Computed values

At the r2SCAN meta-GGA level, SrCuSn<sub>4</sub> (P2<sub>1</sub>/m, No. 11) shows a real part of the dielectric function at 633 nm of -15 and an imaginary relative permittivity (2nk) at 633 nm of 28.

At the r2SCAN with spin–orbit coupling level, Cs<sub>2</sub>LiCdBr<sub>5</sub> (Cmc2<sub>1</sub>, No. 36) shows a valence-band spin-splitting energy of 0.00 meV, a coefficient α of the SOC-induced valence-band spin splitting of 0.05 eV Å and an energy separation of the spin-split conduction bands of 0.00 meV.

According to r2SCAN meta-GGA, Hf<sub>2</sub>VS<sub>4</sub> (C2/m, No. 12) has a number of electrons in occupied 5d states per Hf atom of 3.0, a number of electrons in occupied 3d states per V atom of 3.8, an occupied V 3d band centre relative to E<sub>F</sub> of -2.27 eV, a number of electrons in occupied 3p states per S atom of 4.6 and an occupied S 3p band centre relative to E<sub>F</sub> of -4.93 eV.

At the r2SCAN+rVV10 level, Ni<sub>2</sub>SnTe<sub>3</sub> (P-3m1, No. 164) shows a plasma energy ħω_p of 3.91 eV, an rms Fermi velocity ⟨v_F²⟩^(1/2) of 4.62 ×10⁵ m/s, a ρ·λ of 16.4 ×10⁻¹⁶ Ω m², a minimum unscreened plasma frequency of 3.28 eV, an ω<sub>p</sub>,max of 4.19 eV and a product of resistivity and electron mean free path along the most favourable axis of 14.6 ×10⁻¹⁶ Ω m².

At the r2SCAN+U level, Sr3CrTi2O9 (C2/m) shows a shear elastic modulus of 121 GPa, an elastic modulus (E) of 299 GPa, a Poisson's coefficient ν of 0.23, a crystallographic density D<sub>x</sub> of 5.25 g/cm3, a bulk modulus under hydrostatic loading of 188 GPa and an elastic anisotropy index Aᵁ of 0.00.

According to r2SCAN meta-GGA, Hf2MnCo (P4/mmm) has a V/N of 16 Å3/atom.

At the r2SCAN meta-GGA level, AgV<sub>3</sub>O<sub>8</sub> (C2/m, No. 12) shows a hole effective mass m<sub>h</sub>* at 2° from [001] of 0.67 m_e and a hole effective mass at 2 degrees from the direction perpendicular to the bc plane of 34 m_e.

According to r2SCAN meta-GGA, Sc<sub>2</sub>Mg<sub>3</sub>Ag<sub>4</sub> (P-3m1, No. 164) has a first-neighbor distance r(Ag–Ag) of 2.81 Å, a nearest-neighbour bond length d(Mg–Ag) of 2.83 Å and a nearest-neighbour bond length d(Sc–Ag) of 2.85 Å.

At the r2SCAN shifted to the HSE06 gap with spin–orbit coupling level, RbIF<sub>6</sub> (R-3, No. 148) shows a refractive index perpendicular to the c axis at 589 nm of 1.70 and a n<sub>c</sub>(589 nm) of 1.71.

At the r2SCAN meta-GGA level, SrIr2GaSi (P4/nmm) shows a shear elastic modulus of 62.5 GPa, an elastic modulus (E) of 164 GPa, a Poisson's coefficient ν of 0.31, a crystallographic density D<sub>x</sub> of 10.5 g/cm3, a bulk modulus under hydrostatic loading of 146 GPa and an elastic anisotropy index Aᵁ of 0.09.

According to r2SCAN meta-GGA, CoAsS (Pca21) has a number of electrons in occupied 3d states per Co atom of 7.9, a normalized first moment of the occupied Co 3d projected density of states about the VBM of -1.41 eV, a number of electrons in occupied 4s states per As atom of 1.7, a normalized first moment of the occupied As 4s projected density of states about the VBM of -10.56 eV, a number of electrons in occupied 4p states per As atom of 3.3 and a normalized first moment of the occupied As 4p projected density of states about the VBM of -3.40 eV.

At the r2SCAN meta-GGA level, Sc3Rh2Ga (P4/mmm) shows a R at λ = 450 nm of 40 %, a R at λ = 550 nm of 46 %, a R at λ = 633 nm of 54 % and a R at λ = 650 nm of 55 %.

At the r2SCAN meta-GGA level, Ti<sub>5</sub>Ir<sub>4</sub>In (P4/mmm, No. 123) shows an elastic stiffness constant C<sub>11</sub> of 352 GPa, an elastic stiffness constant C<sub>12</sub> of 85.6 GPa, an elastic stiffness constant C<sub>13</sub> of 118 GPa, an elastic stiffness constant C<sub>33</sub> of 289 GPa, an elastic stiffness constant C<sub>44</sub> of 77.8 GPa and an elastic stiffness constant C<sub>66</sub> of 67.0 GPa.

At the r2SCAN meta-GGA level, Sr<sub>2</sub>Rh<sub>2</sub>Ga (Immm, No. 71) shows a calculated energy gap of 0.0 eV.

At the r2SCAN meta-GGA level, LaAuGa<sub>3</sub> (I-4m2, No. 119) shows a reflectance dip wavelength of 750 nm and a dip reflectivity R<sub>dip</sub> of 55 %.

According to r2SCAN+rVV10, C<sub>8</sub>H<sub>4</sub>CaO<sub>4</sub> (P2<sub>1</sub>/c, No. 14) has a number of electrons in occupied 1s states per H atom of 0.7, a normalized first moment of the occupied H 1s projected density of states about the VBM of -5.20 eV, a number of electrons in occupied 2p states per C atom of 2.6, a normalized first moment of the occupied C 2p projected density of states about the VBM of -4.43 eV, a number of electrons in occupied 2p states per O atom of 4.8 and a normalized first moment of the occupied O 2p projected density of states about the VBM of -3.00 eV.

According to r2SCAN meta-GGA, potassium ozonide (I4/mcm, No. 140) has a B/G ratio of 2.05, a longitudinal speed of sound of 4.08 km/s, a sound velocity v<sub>T</sub> (shear mode) of 2.22 km/s, an average speed of sound of 2.48 km/s, a θ<sub>Debye</sub> of 290 K and a κ<sub>ph</sub>,min of 0.74 W/m-K.

At the r2SCAN meta-GGA level, TlGeRuO6 (P312) shows a separation of the two highest valence bands in the VBM spin channel of 0.21 eV.

At the r2SCAN+rVV10 level, Ba<sub>6</sub>In<sub>2</sub>NF (Fm-3m, No. 225) shows a plasma energy ħω_p of 2.27 eV, an rms Fermi velocity ⟨v_F²⟩^(1/2) of 3.40 ×10⁵ m/s, a ρ·λ of 34.5 ×10⁻¹⁶ Ω m² and a transport spin polarization of -62 %.

According to r2SCAN meta-GGA, VPd2Au (P4/mmm) has a formation energy of -0.2 eV per atom.

According to r2SCAN+U, SrCaCr(PO<sub>4</sub>)<sub>2</sub> (P-1, No. 2) has a shear elastic modulus of 31.8 GPa, an elastic modulus (E) of 84.0 GPa, a Poisson's coefficient ν of 0.32, a crystallographic density D<sub>x</sub> of 3.73 g/cm3, a bulk modulus under hydrostatic loading of 72.7 GPa and an elastic anisotropy index Aᵁ of 2.7.

According to r2SCAN meta-GGA, NbCu (Cmcm) has a density of states at the Fermi level of 0.62 per eV per atom.

At the r2SCAN meta-GGA level, La<sub>3</sub>Ni<sub>3</sub>Zn (Cmcm, No. 63) shows a shear elastic modulus of 7.3 GPa, an elastic modulus (E) of 21.3 GPa, a Poisson's coefficient ν of 0.45, a crystallographic density D<sub>x</sub> of 7.43 g/cm3, a bulk modulus under hydrostatic loading of 69.8 GPa and an elastic anisotropy index Aᵁ of 18.

According to r2SCAN meta-GGA, LaBi<sub>2</sub>O<sub>4</sub>Br (P4/mmm, No. 123) has a V<sub>zz</sub> at the Br nucleus of 0.57 ×10²¹ V/m², a quadrupole asymmetry parameter for bromine of 0.00, a magnitude of C<sub>Q</sub>(Br) of 4.26 MHz and a highest NQR transition frequency for Br of 2.13 MHz.